Computed values

At the HSE06-D3(BJ)//r2SCAN+rVV10 level, the reaction Ru(dmbd)(CO)3 → Ru(dmbd)(CO)2* + CO (Ru(dmbd)(CO)3 = tricarbonyl(2,3-dimethylbutadiene)ruthenium) on amorphous HfO2 with 6.7 OH per nm² (1.19 nm² cell) (remark: not checked against measurements; one patch of a glass that a learned potential made) shows a reaction energy (from the separated reactants to the separated products, with the surface annealed) of 0.15 eV.

At the optB88-vdW//r2SCAN+rVV10 level, the reaction [C7H6O]* + Ru(tmm)(CO)3 → [C7H6O]Ru(tmm)(CO)2* + CO (Ru(tmm)(CO)3 = tricarbonyl(trimethylenemethane)ruthenium) at a full inhibitor layer of benzaldehyde (bound by benzaldehyde → benzaldehyde*; 2.2 per nm²) on clean (100) surface of TiN (A = 1.78 nm² per cell) (remark: not checked against measurements; its electronic state is in doubt; other bonds change too) shows a reaction energy (from the separated reactants to the adsorbed products) of 0.48 eV.

According to optB88-vdW//r2SCAN+rVV10, the reaction Ru(EtCp)2 → C14H17Ru* + H* (by C-H scission, on the surface's metal atoms; Ru(EtCp)2 = bis(ethylcyclopentadienyl)ruthenium) on molybdenum (110) surface with an ordered (2×1) oxygen adlayer in three-fold hollows at half-monolayer coverage (A = 1.12 nm² per cell) (remark: not checked against measurements) has a reaction energy (from the separated reactants to the adsorbed products) of -1.15 eV.

According to optB88-vdW//r2SCAN+rVV10, the reaction MoO2(acac)2 → C10H13MoO6* + H* (by C-H scission; MoO2(acac)2 = bis(acetylacetonato)dioxomolybdenum) on bare (111) face of platinum (A = 1.67 nm² per cell) (remark: not checked against measurements; its electronic state is in doubt) has a reaction energy (from the separated reactants to the adsorbed products) of -2.04 eV.

According to r2SCAN+rVV10, the reaction [C6H6N]* + MoO2Cl2 → Cl* + [C6H6N]MoO2Cl at a full inhibitor layer of aniline (bound by aniline + OH* → C6H6N* + H2O; 3.6 per nm²), less one molecule per cell, on wurtzite CoO(0001) with 5.7 bridging OH per nm² (a model of native cobalt oxide) (A = 1.40 nm² per cell) (remark: not checked against measurements) has a reaction energy (from the separated reactants to the adsorbed products) of -2.17 eV.

At the rev-vdW-DF2//r2SCAN+rVV10 level, the reaction [C6H5O]* + HfCl4 → Cl* + [C6H5O]HfCl3 at a full inhibitor layer of phenol (bound by phenol → C6H5O* + ½ H2; 4.7 per nm²) on bare (111) face of copper (A = 1.48 nm² per cell) (remark: not checked against measurements) shows a reaction energy (from the separated reactants to the adsorbed products) of -1.00 eV and a reaction energy (from the separated reactants to the separated products) of -0.42 eV.

According to r2SCAN+rVV10, the reaction Ru(EtCp)2 → C14H17Ru* + H* (by C-H scission, on the surface's metal atoms; Ru(EtCp)2 = bis(ethylcyclopentadienyl)ruthenium) at a full inhibitor layer of aniline (bound by aniline → C6H6N* + ½ H2; 3.5 per nm²) on tungsten (110) surface with an ordered (2×1) oxygen adlayer in three-fold hollows at half-monolayer coverage (A = 1.70 nm² per cell) (remark: not checked against measurements; the inhibitors move aside, over an unknown barrier) has a reaction energy (from the separated reactants to the adsorbed products) of 1.62 eV.

At the RPBE//r2SCAN+rVV10 level, the reaction Hf(NEtMe)4 → C12H31HfN4* + H* (by C-H scission; Hf(NEtMe)4 = tetrakis(ethylmethylamido)hafnium) on native-oxide model for ruthenium consisting of a disordered RuO2 layer on Ru(0001) with 3.8 OH per square nanometre (A = 1.57 nm² per cell) (remark: not checked against measurements; its electronic state is in doubt; one patch of a glass that a learned potential made) shows a reaction energy (from the separated reactants to the adsorbed products) of 0.77 eV.